At the DD-PBE0 on HSE06 geometries level, the vacancy–N complex (V(O)–N(O)) in sinoite (Si₂N₂O) (charge 0, spin 1/2, about Cs symmetry, nucleus: Si with 1 O at 1.63 Å and 3 N at 1.72 Å, 4.16 Å from the atom with the most spin, mean of 2 alike) shows a ∫(ρ↑ − ρ↓) dV over the atom's Voronoi cell of 0.004 electrons. At the r2SCAN level, a freestanding 0.73 nm (111) film of Mo in Im-3m, no. 229 (8 atomic layers, with 5.8 H atoms/nm² adsorbed in an ordered layer on the top face, 300 K, current along [1-21]) (remark: not checked against measurements) shows a Sharvin conductance per width G_Sh/W at a Fermi-level offset of -0.2 eV of 5.79 G₀/nm, a Sharvin conductance per width G_Sh/W at a Fermi-level offset of -0.1 eV of 5.64 G₀/nm, a Sharvin conductance per width G_Sh/W at a Fermi-level offset of +0.1 eV of 5.19 G₀/nm and a Sharvin conductance per width G_Sh/W at a Fermi-level offset of +0.2 eV of 4.30 G₀/nm. According to r²SCAN+rVV10, an AlN(10-10) slab with 4.3 HBr per nm² adsorbed on its originally bare surface (0.93 nm² cell) has a Q_Bader (mean, before modification) of surface N that ends up bonded to 1 added H of -2.42 e, an average Bader charge on surface N atoms with 1 added H, after surface modification of -2.10 e, an initial mean bond distance to back-bonded Al neighbors, intact bonds, for surface N that takes up 1 added H of 1.804 Å and a mean interatomic distance along intact N–Al back bonds in the modified surface, for surface N binding 1 added H of 1.881 Å. At the transition-state theory on rev-vdW-DF2//r²SCAN+rVV10 level, the reaction C5H7O2* + H2O → Hacac + OH* at a full inhibitor layer of acetylacetone (enol) (bound by Hacac + OH* → C5H7O2* + H2O; 2.8 per nm²) on wurtzite CoO(0001) with 5.7 bridging OH per nm² (a model of cobalt's native oxide) (1.40 nm² cell, gas at 10 Pa) (remark: r2SCAN+rVV10 missed its lab check on layers' densities and losses; a higher saddle may lie on the way; a lower path may exist; the saddle may be that of another motion; this method nearly closes the oxide's gap) shows a log10 of the reverse rate constant in s⁻¹ at 250 °C of 12.8 and a log10 of the reactive sticking probability at 250 °C of -9.2.